{"compound": "CrZr8", "space_group": "I4/mmm, #139", "method": "vdW-DF-C09", "calculated band gap [eV]": 0.00}
{"compound": "AuHf2SbTi4", "space_group": "Pm, #6", "method": "DFT (PBEsol)", "calculated band gap [eV]": 0.00}
{"compound": "HfTiAg10", "space_group": "I4/mmm", "system": "-0.5% uniaxial strain along [001]", "method": "DFT (PBEsol)", "calculated band gap [eV]": 0.00}
{"compound": "Ga3Se4", "space_group": "R-3m, #166", "method": "rev-vdW-DF2", "calculated band gap [eV]": 0.00}
{"compound": "Ga4SbAs3", "space_group": "Cm", "lab value": "GaAs0.75Sb0.25 (alloy, F-43m): band gap = 1.08 eV (film, 300 K, photoemission)", "method": "DFT-LDA", "calculated band gap [eV]": 0.00}
{"compound": "Ag2O4Sc", "space_group": "I41/a, #88", "system": "+0.75% uniaxial strain along [001]", "method": "v2-sregTM", "calculated band gap [eV]": 0.00}
{"compound": "cinnabar CdTe", "space_group": "P3121, #152", "system": "+1.2% shear strain between [11-20] and [0001]", "lab value": "unstrained CdTe (zincblende, F-43m): band gap = 1.56 eV (300 K)", "method": "WC", "remark": "doubtful: the gap is so narrow that the bands may be crossed or inverted", "calculated band gap [eV]": 0.10}
{"compound": "GdCu2P2", "space_group": "I4/mmm", "method": "HSE06 hybrid DFT", "calculated band gap [eV]": 0.00}
{"compound": "Na3VSSe3", "space_group": "R3m", "system": "on the lattice of Ag3VSSe3", "method": "HSE12s", "calculated band gap [eV]": 2.63}
{"compound": "BaSrLaTaO6", "space_group": "Cm", "method": "sX-LDA", "calculated band gap [eV]": 4.86}
{"compound": "Ca2CrO4", "space_group": "I4/mmm", "system": "+3% shear strain between [110] and [001]", "method": "optPBE-vdW", "calculated band gap [eV]": 0.00}
{"compound": "Ba2SnBi2", "space_group": "Cmc21", "method": "HSE06 hybrid DFT", "calculated band gap [eV]": 0.29}
{"compound": "FeNi4Y", "space_group": "F-43m, #216", "method": "r2SCAN+rVV10", "calculated band gap [eV]": 0.00}
{"compound": "Hg4As3P5", "space_group": "P1", "method": "r2SCAN meta-GGA", "calculated band gap [eV]": 1.04}
{"compound": "Fe2N3NaSr2", "space_group": "Cc, #9", "system": "on the lattice of NaBa2Fe2N3", "method": "HSE06 hybrid DFT", "calculated band gap [eV]": 1.62}
{"compound": "HP1-S2Si", "system": "-3.6% uniaxial strain along [001], other dimensions held", "method": "r2SCAN+D3(BJ)", "calculated band gap [eV]": 3.30}